First-principles data

Compound & Space group & Case & Theory & Result \\
\hline
trigonal Pb$_3$SnCd$_2$S$_6$ & P$\bar{3}$m1 & - & DFT (r2SCAN) & crystallographic density D$_x$ 6.651 g/cm^3; average nearest-neighbor distance 2.858 Å; a 4.086 Å; c 39.97 Å; ⟨d$_{NN}$⟩ (S site, 6-fold coordination) 2.890 Å \\
monoclinic Bi$_3$SbSe$_2$Te$_4$ & Pm & biaxial ε$_∥$ = +2%, (010) plane & r2SCAN50 & theoretical band-gap energy 2.37 eV \\
trigonal ordered TiS$_{1.5}$Te$_{0.5}$ & P3m1 & pressurized to 6 GPa & r2SCAN+rVV10 & mean atomic volume 18.9 Å³ per atom \\
silver uranium fluoride (Ag2UF8) & I4/mmm & - & DFT (PBEsol) & Debye temperature (elastic) 130.3 K \\